{"formula": "single Ni adatom at a close-packed step of Rh(100)", "xc": "transition-state theory on PBEsol", "remark": "the same calculation in r2SCAN+rVV10 missed its lab check on barriers; the prefactor is assumed, and may be tenfold off", "rate per path of descending the step by exchange (25 °C) [s⁻¹]": 1.9e-07, "rate per path of descending the step by exchange (100 °C) [s⁻¹]": 0.0014, "rate per path of descending the step by exchange (250 °C) [s⁻¹]": 36, "rate per path of descending the step by exchange (400 °C) [s⁻¹]": 10000}
{"formula": "a single Nb adatom at an A step (with a square microfacet) of Ir(111)", "xc": "transition-state theory on PBEsol with r2SCAN+rVV10's prefactor", "remark": "the same calculation in r2SCAN+rVV10 missed its lab check on barriers; the prefactor is assumed, and may be tenfold off", "rate per path of descending the step by exchange (25 °C) [s⁻¹]": 2.8, "rate per path of descending the step by exchange (100 °C) [s⁻¹]": 740, "rate per path of descending the step by exchange (250 °C) [s⁻¹]": 430000, "rate per path of descending the step by exchange (400 °C) [s⁻¹]": 1.5e+07}